BaLaAgTe$_3$ [Cmcm, #63] by r²SCAN+rVV10 and r²SCAN -> mean longitudinal polar phonon 17 meV
Ba$_2$SrAl$_2$As$_4$ [C2/m, #12] by r²SCAN+rVV10 and r²SCAN -> mean longitudinal polar phonon 22 meV